DFT results

At the PBEsol level, ordered Ga0.875Al0.125P0.25As0.75 (R3) (+2.4% equibiaxial strain in (0001), other strain components zero) shows an energy relative to the unstrained cell of 11.80 meV/atom and a mean in-plane stress, positive in tension of 3.835 GPa.

According to EAM (force field), Co2Cu3Al2 intermetallic (R3m) (+1% biaxial strain parallel to (0001)) has an energy relative to the unstrained cell of 1.260 meV/atom and a mean in-plane stress, positive in tension of 1.548 GPa.

At the PBEsol level, SnSi2O6 (C2/c) (-1% biaxial strain parallel to (100)) shows an energy relative to the unstrained cell of 1.908 meV/atom and a mean in-plane stress, positive in tension of -2.189 GPa.

According to SevenNet-0 (machine-learned potential), ordered VTa0.5Nb0.5O4 (C222) (-4.5% biaxial strain parallel to (001)) has an energy relative to the unstrained cell of 24.01 meV/atom and a mean in-plane stress, positive in tension of -6.639 GPa.

At the PET-OMat-S (machine-learned potential) level, Ru3Ni intermetallic (P-6m2) (+1% biaxial strain parallel to (0001)) shows an energy relative to the unstrained cell of 4.139 meV/atom and a mean in-plane stress, positive in tension of 4.932 GPa.

According to r2SCAN+rVV10, rubidium nickel telluride (Rb2NiTe2) (Immm) (+3% shear deformation between [100] and [010]) has an energy relative to the unstrained cell of 1.902 meV/atom and a shear stress of 0.612 GPa.

At the PET-MAD-S 1.6 (machine-learned potential) level, Al6As5Sb (P3m1) (+1% equibiaxial strain in (0001), other strain components zero) shows an energy relative to the unstrained cell of 2.265 meV/atom and a mean in-plane stress, positive in tension of 1.504 GPa.

According to PBEsol, CsGeI2Br (Pmmm) (-0.8% biaxial strain parallel to (001)) has an energy relative to the unstrained cell of 0.777 meV/atom and a mean in-plane stress, positive in tension of -0.377 GPa.

At the rigid-ion Morse (force field) level, manganese chromium oxide (MnCr2O4) (F-43m) (+2% biaxial strain parallel to (001)) shows an energy relative to the unstrained cell of 4.430 meV/atom and a mean in-plane stress, positive in tension of 3.179 GPa.

According to MACE-MPA-0+D3(BJ) (machine-learned potential), SnGeF8 (C2/m) (-1% uniaxial strain along [010]) has an energy relative to the unstrained cell of 1.040 meV/atom and a uniaxial stress, positive in tension of -2.442 GPa.

According to PBE, YScSi2O7 (C2) (+3% equibiaxial strain in (010), other strain components zero) has an energy relative to the unstrained cell of 23.06 meV/atom and a mean in-plane stress, positive in tension of 9.365 GPa.

According to PET-OMAD-S (machine-learned potential), iridium oxide (IrO2) (P42/mnm) (ε = +2% along [001], all other strain components zero) has an energy relative to the unstrained cell of 8.155 meV/atom and a uniaxial stress, positive in tension of 12.04 GPa.